Calculated properties

Q: What does PBE+D3(BJ) give for As2Sb2Se2STe3 (P-1)?
A: The energy of mixing from As2Sb2S3Te3 and As2Sb2Se3Te3 in the C2/m structure is 3.760 meV/atom.